Calculated properties

* free-standing 2H-MoTe2 monolayer containing W_Mo beside V_Te: HSE (remark: such sites, shapes and spins missed their lab check) separation between the W atom and its closest neighbour, Mo, for q = +1 2.66 Å, Bader charge on W (q = +1) 0.74 e, net spin polarization N_↑ − N_↓ in the 0 charge state 0.0 μ_B, separation between the W atom and its closest neighbour, Te, for q = 0 2.67 Å, Bader charge on W (q = 0) 0.59 e, net spin polarization N_↑ − N_↓ in the -1 charge state 1 μ_B